SnO₂ (Pbca), neutral V_O (site 2 of 2), Sn-rich case, periodic cell with 48 atoms / SevenNet-0+D3(BJ) (machine-learned potential) / E_form: 1.50 eV
(112̄0)-oriented ordered Si₀.₅Ge₀.₂₅Sn₀.₂₅ surface (P3m1), film thickness: 8.1 Å, termination: H / RPBE / electron affinity (EA): 3.27 eV
(112̄0)-oriented NiZnInBi surface (P3m1), thickness t = 6.4 Å / AM05 / WF: 4.08 eV
(0 1 0)-oriented Ge₂BiSbTe₅ surface (Cm), thickness t = 12.3 Å / DFT (PBEsol) / E_vac − E_VBM: 4.51 eV